{"compound": "brannerite-type MgO6V2", "method": "NEVPT2", "E(³T_2) of Ni²⁺ [eV]": 0.94, "Ni²⁺ ³T_1(F) absorption band energy [eV]": 1.63, "E(³T_1(P)) of Ni²⁺ [eV]": 3.27}
{"compound": "Mg2O8Ti3", "space_group": "P63mc, no. 186", "method": "NEVPT2", "E(³T_2) of Ni²⁺ [eV]": 1.01, "Ni²⁺ ³T_1(F) absorption band energy [eV]": 1.71, "E(³T_1(P)) of Ni²⁺ [eV]": 3.33}
{"compound": "CdGeO3", "space_group": "C2/c, no. 15", "method": "NEVPT2", "E(³T_2) of Ni²⁺ [eV]": 0.87, "Ni²⁺ ³T_1(F) absorption band energy [eV]": 1.49, "E(³T_1(P)) of Ni²⁺ [eV]": 3.15}
{"compound": "Ca4MgO5", "space_group": "R-3m, no. 166", "method": "NEVPT2", "E(³T_2) of Ni²⁺ [eV]": 0.88, "Ni²⁺ ³T_1(F) absorption band energy [eV]": 1.50, "E(³T_1(P)) of Ni²⁺ [eV]": 3.15}